DFT results

HSE06 on r2SCAN geometries gives substitutional Mg on the Si site at a pure-edge threading dislocation (b = a) in hexagonal SiC [P63mc, #186] (4H polytype, Burgers vector 1/3⟨11-20⟩, line along [0001], glide plane (1-100), lowest core structure found, one defect per 10.1 Å of line) (remark: the same calculation in r2SCAN missed its lab check in Si; may not be converged with the cell's size; a better reconstructed core would probably bind less) a binding energy to the dislocation (positive = attractive) at a Fermi level 0.97 eV above the VBM of 4.63 eV and a binding energy to the dislocation (positive = attractive) at a Fermi level 1.89 eV above the VBM of 2.98 eV.
r²SCAN predicts that Ar interstitial at the perfect screw dislocation in cubic Si [Fd-3m, #227] (Burgers vector 1/2⟨110⟩, line along ⟨110⟩, core structure: glide set, reconstructed with a double period, one defect per 15.4 Å of line) (remark: this method missed its lab check; the core shifts or is rebuilt, so it depends on the defects' spacing) has a binding energy to the dislocation in charge state 0 (positive = attractive) of 5.41 eV.